First-principles data

HSE06 on r2SCAN geometries run on Bi-substituted diamond (Fd-3m, Bi/(Bi+C) = 3.12%, Bi content 5.5×10²¹ cm⁻³), periodic charge-neutral doping, pristine r2SCAN lattice constants, SOC not included (remark: not checked against measurements; the band is ill-defined, so it's taken as rigid; dopant states pin the Fermi level, so the carrier count is an estimate) finished: Fermi level above the conduction band edge = 0.164 eV
TASK on r2SCAN geometries run on InAs (F-43m) with Pb on 1.56% of the In sites (2.8×10²⁰ cm⁻³), periodic array of neutral dopants, at the undoped r2SCAN+rVV10 lattice, no spin-orbit coupling (remark: not checked against measurements; dopant states pin the Fermi level, so the carrier count is an estimate) finished: Fermi level above the conduction band edge (undoped host with as many electrons in rigid bands) = 0.484 eV, density of states at the Fermi level (undoped host with as many electrons in rigid bands) = 1.4e+20 per eV per cm³